Q: What does rev-vdW-DF2//r2SCAN+rVV10 give for AlN(0001) carrying 0.75 F per outermost Al atom, with 4.0 N/nm² each replaced by 3 F (lateral cell area of 1.00 nm²) (remark: a rebuilt layer, which a real surface needn't reach; the polar slab has an unscreened field)?
A: The vacuum-level shift ΔE_vac from the unmodified surface, with the slab-interior potential as reference is 0.35 eV.